Simulation summary

When MnAuAsO in P4/nmm is calculated with DFT (r2SCAN) (remark: elastically unstable), the C11 is 101 GPa, the C12 is 111 GPa, the C13 is 52.2 GPa, the C33 is 66.5 GPa, the C44 is 11.2 GPa and the C66 is 48.5 GPa.
We ran DFT (r2SCAN) on Pd3Ag5 in Cmmm and found that its C11 is 154 GPa, its C12 is 123 GPa, its C13 is 120 GPa, its C22 is 159 GPa, its C23 is 106 GPa and its C33 is 160 GPa.
When Y6Rh2AuTe3 in C2/m is calculated with r2SCAN+rVV10, the C44 is 35.9 GPa, the C55 is 36.9 GPa, the C66 is 33.9 GPa, the C15 is -16.2 GPa, the C25 is 17.1 GPa and the C35 is 0.4 GPa.
We ran DFT (r2SCAN) on La2IrPt in P-3m1 and found that its C11 is 129 GPa, its C12 is 81.9 GPa, its C13 is 70.4 GPa, its C33 is 139 GPa, its C44 is 30.9 GPa and its C14 is 6.3 GPa.
We ran DFT (r2SCAN) on Sr5GeSi2 in I4/mcm and found that its C11 is 65.6 GPa, its C12 is 15.5 GPa, its C13 is 21.9 GPa, its C33 is 51.2 GPa, its C44 is 23.9 GPa and its C66 is 31.4 GPa.
We ran DFT (r2SCAN) on Sc4GeSe3 in I4/mmm and found that its C11 is 206 GPa, its C12 is 30.1 GPa, its C13 is 30.1 GPa, its C33 is 177 GPa, its C44 is 42.0 GPa and its C66 is 43.5 GPa.
When Zr4InC2Sb in P-6m2 is calculated with DFT (r2SCAN), the C11 is 217 GPa, the C12 is 94.9 GPa, the C13 is 81.4 GPa, the C33 is 239 GPa and the C44 is 87.3 GPa.
We ran DFT (r2SCAN) on WNiIr2 in I4/mmm and found that its C11 is 463 GPa, its C12 is 253 GPa, its C13 is 269 GPa, its C33 is 505 GPa, its C44 is 191 GPa and its C66 is 239 GPa.